First-principles data

At the DFT (PBEsol) level, trigonal Cd3ZnS3Se (P3m1) shows a lowest Γ-point phonon frequency excluding acoustic modes (imaginary reported as negative) of 29.50 cm^-1.
At the DFT (PBEsol) level, tetragonal CsBaSb (P4/nmm) shows a lowest Γ-point phonon frequency excluding acoustic modes (imaginary reported as negative) of 37.49 cm^-1.